* ordered Mg0.25Zn0.75Se in P-4m2: DFT-HSE06 calculated band-gap energy 2.60 eV
* Mo2AgLuO8 in P-3m1, under an applied pressure of 15 GPa: DFT-HSE06 calculated Eg (direct) 4.307 eV; vs measured: Mo2AgLuO8 (scheelite-type, I41/a) at ambient pressure: band gap = 3.08 eV
* InIrNbLi in F-43m: MVS calculated Eg (direct) 1.287 eV
* AlScSi2 in P-3m1: PET-OMat-S (machine-learned potential) single-crystal elastic constant C44 42.60 GPa, Voigt-Reuss-Hill Poisson ratio ν_VRH 0.326, vL (polycrystal) 6.551 km s⁻¹, S-wave velocity of the polycrystalline material 3.327 km s⁻¹, elastic Debye temperature θD 424.0 K
* Ga3Zr in I4/mmm: SevenNet-0 (machine-learned potential) single-crystal elastic constant C44 21.97 GPa, Voigt-Reuss-Hill Poisson ratio ν_VRH 0.365, vL (polycrystal) 4.201 km s⁻¹, S-wave velocity of the polycrystalline material 1.935 km s⁻¹, elastic Debye temperature θD 249.4 K
* InWOBr4 in C2/m: OFR2 calculated band-gap energy 0.00 eV
* K2Ga2As3 in P21/c, +1.5% uniaxial strain along [100]: DFT-HSE06 calculated Eg (direct) 1.764 eV, mh* (harmonic average over directions) 0.388 m0, strain energy per atom 1.230 meV atom⁻¹, uniaxial stress (+ tensile, − compressive) 0.985 GPa
* Cu3Ag2Co in P3m1: MACE-MPA-0 (machine-learned potential) single-crystal elastic constant C44 30.52 GPa, Voigt-Reuss-Hill Poisson ratio ν_VRH 0.348, vL (polycrystal) 4.251 km s⁻¹, S-wave velocity of the polycrystalline material 2.054 km s⁻¹, elastic Debye temperature θD 284.6 K
* NbBiBa2O6 in C2/m: DFT-PBEsol bulk modulus B0 133 GPa
* C7H4Br2S in P21/m: RS-DDH calculated band-gap energy 2.90 eV
* Sn2TaZrSe8 in P2/m: r2SCAN+rVV10 (remark: doubtful: it includes the strain energy of another functional's geometry) formation enthalpy -0.80 eV atom⁻¹
* TiInNaF6 in P312: DFT-HSE06 calculated Eg (direct) 3.364 eV
* Zr4HfAlN6 in C2/m: r2SCAN+SOC density of states within about 0.4 eV of the Fermi energy 0.254 states/eV per atom
* MnFeGe2 in P4/mmm: PET-OMat-S (machine-learned potential) cell volume per atom 12.3 Å3/atom
* PbHgSrBa in F-43m: DFT-PBEsol formation enthalpy -0.63 eV atom⁻¹
* NiV3N in Pm-3m: WC density of states within about 0.2 eV of the Fermi energy 0.955 states/eV per atom